With rev-vdW-DF2, we obtain for N-covered Rh(211) surface (atomic N adlayer) (supercell area of 1.07 nm²) (remark: the surface itself rearranges; lies above a mixture of thinner and denser layers in rev-vdW-DF2) a WF at 11.2 per nm² of 5.87 eV and an average net Bader charge on each adsorbate at 11.2 nm^-2 of -0.69 e. Calculations on polar orthorhombic (Pca21) Hf0.5Zr0.5O2 with V on 12.5% of the cation sites and compensating vacancies on 3.12% of the cation sites (stress-free, one quasi-random Zr14Hf13V4O64 cell) with r2SCAN+rVV10 yield an ECN(V) of 4.2, an average bond distance of V to its bonded neighbors of 1.792 Å, an ECN(Hf) of 6.3, an average bond distance of Hf to its bonded neighbors of 2.112 Å, an ECN(Zr) of 6.2 and an average bond distance of Zr to its bonded neighbors of 2.118 Å.